First-principles data

Crystal  Symmetry  Theory  Remark  ΔE$_{mix}$ vs. P1 Ag$_2$AlAsS$_4$ and P1 Au$_2$AlAsS$_4$ [meV atom⁻¹]
AgAuAlAsS$_4$  P1  PBEsol  doubtful: the cell and its end members may not have kept one structure  0.469